First-principles data

rhombohedral AgInAsI(11-20) surface in R3m, film 8.6 angstroms in thickness by LDA => theoretical VBM–CBM gap 1.22 eV